First-principles data

r2SCAN+rVV10 run on cristobalite-like GeSe2 in I-42d, #122, Pb replacing Ge (Pb(Ge)) finished: distance between Pb and its nearest neighbor Se in the -2 charge state = 2.82 Å, off-centre displacement of the Pb atom at charge -2 = 0.58 Å